At the r²SCAN level, Li2CoFe3O8 [#13] shows a largest atom-resolved magnetic moment of 3.82 Bohr magnetons, a J_s of 0.08 T and an energetic preference for ferromagnetism over the lowest-lying alternative ordering of -78.3 meV per magnetic atom.
According to r²SCAN, ScPdBe [#62] has a compression modulus of 118 GPa.